Computed values

| Crystal | Case | Method | Remark | Thermodynamic threshold energy at 0 K [eV] |
|---|---|---|---|---|
| gas-phase dissociative ionization e⁻ + MoCpF → MoF⁺ + Cp + 2 e⁻ | - | PBE0-D3(BJ)//ωB97X-D3(BJ) | not checked against measurements | 11.96 |
| dissociative electron attachment to gas-phase W(PF3)2 producing W(PF3)⁻ and PF3 | - | PBE0-D3(BJ)//ωB97X-D3(BJ) | not checked against measurements; a ground state's spin is unsure | 0.46 |
| the gas-phase dissociative ionization e⁻ + GeH2(AsH3) → GeH(AsH3) + H⁺ + 2 e⁻ | - | PBE0-D3(BJ)//ωB97X-D3(BJ) | not checked against measurements | 16.46 |
| gas-phase dissociative electron attachment e⁻ + APTES → CH3CH2OSi(OCH2CH3)CH2CH2CH2NH2 + OEt⁻ | parent molecule: (3-aminopropyl)triethoxysilane | r2SCAN-D4//ωB97X-D3(BJ) | not checked against measurements | 3.25 |
| gas-phase electron-impact dissociative ionization e + TiF(NH3) → Ti(NH3)⁺ + F + 2e | - | PBE0-D3(BJ)//ωB97X-D3(BJ) | not checked against measurements; a ground state's spin is unsure | 11.33 |
| gas-phase dissociative ionization e⁻ + ZnCl2(NMe3) → ZnCl2⁺ + NMe3 + 2 e⁻ | - | r2SCAN-D4//ωB97X-D3(BJ) | not checked against measurements | 12.34 |
| dissociative electron attachment to gas-phase SiF3(OSiH3) producing SiF3⁻ and SiH3O | - | r2SCAN-D4//ωB97X-D3(BJ) | not checked against measurements | 3.70 |
| gas-phase electron-impact dissociative ionization e + BHF2 → BHF⁺ + F + 2e | - | PBE0-D3(BJ)//ωB97X-D3(BJ) | not checked against measurements | 15.33 |
| gas-phase dissociative ionization e⁻ + PHMe → PH⁺ + CH3 + 2 e⁻ | - | B2GP-PLYP-D3(BJ)//ωB97X-D3(BJ) | not checked against measurements | 12.84 |
| gas-phase dissociative electron attachment e⁻ + Co(allyl)(CO) → Co(allyl)⁻ + CO | - | B2GP-PLYP-D3(BJ)//ωB97X-D3(BJ) | not checked against measurements; a ground state's spin is unsure; an electronic state is unsure | 2.04 |
| gas-phase formation of the bare Se⁺ ion via e⁻ + Se(NH2) → Se⁺ + NH2 + 2e⁻ | - | ωB97M-V//ωB97X-D3(BJ) | not checked against measurements | 12.46 |
| gas-phase dissociative ionization e⁻ + GaMe(NEt2) → GaMe⁺ + NEt2 + 2 e⁻ | - | ωB97M-V//ωB97X-D3(BJ) | not checked against measurements | 9.24 |
| gas-phase negative ion formation via e⁻ + WF5Cl → WF4Cl⁻ + F | - | r2SCAN-D4//ωB97X-D3(BJ) | not checked against measurements | 2.79 |
| the gas-phase dissociative ionization e⁻ + Ge(OH)(acac) → Ge(OH) + acac⁺ (rearranged) + 2 e⁻ | acac: acetylacetonato | B2GP-PLYP-D3(BJ)//ωB97X-D3(BJ) | not checked against measurements | 12.52 |
| gas-phase dissociative electron attachment e⁻ + SnMe4 → SnMe3 + CH3⁻ | - | ωB97M-V//ωB97X-D3(BJ) | not checked against measurements | 2.95 |
| gas-phase dissociative ionization e⁻ + Zr(MeCp)Me → Zr(MeCp)⁺ + CH3 + 2 e⁻ | - | PBE0-D3(BJ)//ωB97X-D3(BJ) | not checked against measurements | 8.31 |
| dissociative electron attachment to gas-phase NiH2 yielding H⁻ and NiH | - | CCSD(T)//ωB97X-D3(BJ) | not checked against measurements; a ground state's spin is unsure | 1.20 |
| gas-phase ion-pair formation e⁻ + SeCl(NEtMe) → Se(NEtMe)⁺ + Cl⁻ + e⁻ | - | B2GP-PLYP-D3(BJ)//ωB97X-D3(BJ) | not checked against measurements | 6.49 |
| gas-phase negative ion formation via e⁻ + AlCl2(NH2) → AlCl(NH2)⁻ + Cl | - | r2SCAN-D4//ωB97X-D3(BJ) | not checked against measurements | 3.51 |
| the gas-phase dissociative electron attachment e⁻ + MnOBr → MnBr + O⁻ | - | PBE0-D3(BJ)//ωB97X-D3(BJ) | not checked against measurements | 2.56 |
| dissociative electron attachment to gas-phase Ge(SiH3)4 producing Ge(SiH3)3⁻ and SiH3 | - | ωB97M-V//ωB97X-D3(BJ) | not checked against measurements | 0.43 |
| dissociative ionization of gaseous YCl2Br into YCl2 + Br⁺ + 2 e⁻ by electron impact | - | B2GP-PLYP-D3(BJ)//ωB97X-D3(BJ) | not checked against measurements | 16.28 |
| dissociative electron attachment to gas-phase SiF3(NH3) yielding F⁻ and SiF2(NH3) | - | CCSD(T)//ωB97X-D3(BJ) | not checked against measurements | 0.93 |
| the gas-phase dissociative electron attachment e⁻ + GaMe2(SiMe3) → GaMe2⁻ + SiMe3 | - | r2SCAN-D4//ωB97X-D3(BJ) | not checked against measurements | 1.86 |